Calculated properties

yttrium nickel boride (YNi₂B₂) (C2/c) was studied in DFT-r2SCAN, where its magnetic moment equals 0.00 μB/atom. Within r2SCAN+rVV10, cadmium aluminum telluride (Cd₅Al₂Te₈) (I4̄m2) is found to have a magnetic moment of 0.00 μB/atom.